First-principles data

## ordered In₀.₇₅Al₀.₂₅As (P4̄3m, cubic), hafnium on the aluminum site, an ordered alloy
DD-RSH-CAM results
distance from the Hf atom to its nearest neighbour, As (charge +1): 2.60 Å
displacement of the Hf atom from the lattice site (charge +1): 0.01 Å